KNbO$_{3}$/Ca$_{0.5}$Pb$_{0.5}$Zr$_{0.75}$Ti$_{0.25}$O$_{3}$ interface on Ca$_{0.5}$Pb$_{0.5}$Zr$_{0.75}$Ti$_{0.25}$O$_{3}$(001) by a dielectric-dependent hybrid + spin-orbit coupling => E$_{v}$(first layer) - E$_{v}$(second layer) -0.905 eV, calculated E$_{g}$(first layer) 2.840 eV, calculated E$_{g}$(second layer) 3.231 eV